crystal & space group & case & theory & remark & DFT-r2SCAN reaction barrier for H$_2$O dissociation starting from the free molecule and clean surface [eV] & r²SCAN barrier height ΔE‡ for dissociating adsorbed H$_2$O [eV] & transition-state (TS) energy for H$_2$O splitting at the r2SCAN level [eV] \\
\hline
V2RuPd & P4/nmm & (001) surface & r2SCAN & on (001), next to Pd & 0.87 & 1.19 & 0.87 \\